DFT results

* Hf₂CSi (space group Pmc2₁): r²SCAN volume 14 Å³/atom